Computed values

G0W0@r2SCAN predicts that Lu3HfN4 (space group Cmmm, no. 65) (start: r²SCAN) (remark: a lower bound) has a hot-hole lifetime at 2 eV (G0W0) of 32.9 fs and an inelastic mean free path (IMFP) of 2 eV holes from G₀W₀ of 15.1 nm.